At the r²SCAN+rVV10 on rescaled r²SCAN geometries level, one oxygen atom captured by a single vacancy in Rh (Fm-3m) (O coordination: 3 Rh, incl. E_f(vacancy), O source: O2 gas) (remark: not checked against measurements) shows a solution energy E_sol excluding zero-point energy of 1.37 eV and a zero-point-corrected dissolution energy (zero-point term from r²SCAN) of 1.39 eV.

According to PBEsol on r²SCAN geometries, Rh_i in amorphous HfSiO4 (charge +2, Fermi level at the gap centre, ⟨lowest-energy site⟩ averaged over the simulation cells) (remark: not checked against measurements; a learned potential made the glass) has an E_sol vs. bulk Rh of 3.44 eV and an incorporation energy relative to an isolated Rh atom of -3.24 eV.

According to RPBE on r²SCAN geometries, W_i in amorphous Ta50Si20N30 (relaxed from the largest voids, site-averaged) (remark: not checked against measurements; a learned potential made the glass; the glass settled further at some sites) has an E_sol vs. bulk W of 0.98 eV.

At the r²SCAN+rVV10 on rescaled r²SCAN geometries level, He trapped at a vacancy of Ta in TaN (P-6m2) (He next to 6 N and 8 Ta, including the vacancy's formation, He taken from He gas, removed Ta referred to the pure element) (remark: not checked against measurements) shows a solution energy E_sol excluding zero-point energy of 4.88 eV and a zero-point-corrected dissolution energy (zero-point term from r²SCAN) of 4.97 eV.